r2SCAN+rVV10 gives Hf(NEt2)4 adsorbed on bare Cu(111) (intact molecule, surface coverage 0.67 nm^-2) a shortest H-Cu bond length between adsorbate and surface of 2.00 Å, a maximum adsorption-induced C–H bond length change of 0.030 Å, a maximum adsorption-induced Hf–N bond length change of 0.023 Å and a maximum adsorption-induced C–N bond length change of -0.017 Å.
r2SCAN gives an O atom (bonded to 1 In and 2 Ga; 2.97 Å from the defect) at an O vacancy (charge 0; the missing O was bonded to 1 In and 1 Ga; nearest metals In at 1.6 Å, Ga at 1.6 Å, In at 3.2 Å, Zn at 3.6 Å and Ga at 3.8 Å) in low-density amorphous InGaZnO₄ (4.75 g/cm³) (remark: such values missed their lab check; a learned potential made the glass) a ¹⁷O quadrupole coupling C_Q (eQV_zz/h) of 6.30 MHz and an EFG asymmetry parameter η of 0.47.